non-crystalline InGaZnO₄, Ga atom (bonded to 4 O; 3.70 Å from the defect) at interstitial H (charge -1; as H on metal; nearest metals In at 1.9 Å, In at 1.9 Å, Ga at 2.8 Å, Ga at 2.8 Å and Zn at 3.2 Å) | r2SCAN (remark: such values missed their lab check; a learned potential made the glass; usually not the lowest form at this charge; includes a lasting rearrangement of the glass) | nuclear quadrupole coupling constant C_Q of ⁷¹Ga: 10.4 MHz | asymmetry parameter η of the electric field gradient tensor: 0.55